Calculated properties

| formula | system | theory | remark | C 1s binding energy (referenced to the vacuum level of the adsorbate-free surface, calibrated to one measured line) [eV] |
|---|---|---|---|---|
| hydroxylated (0001) surface of α-Al2O3 with a bridging OH density of 15.3 nm⁻² | C atom (in C13H17HfO; bonded to 3 C and Hf) of the adsorbed product of the step O-H* + Hf(MeCp)2Me(OMe) → O-Hf(MeCp)2(OMe)* + CH4, adsorbed at a surface density of 0.73 × 10¹⁴ per cm² | PBEsol ΔSCF on r²SCAN+rVV10 geometries | its lab check passed, but had no case like this; the product may have lower forms | 288.66 |